Q: What does r2SCAN give for Si substituting for Ru at the Σ9 (221)[1-10] symmetric tilt grain boundary in CsCl-type RuAl (one solute atom per 0.80 nm²) (remark: not checked against measurements)?
A: The minimum segregation energy over all sites, relative to a substitutional site in bulk RuAl (negative if bound) is -1.47 eV.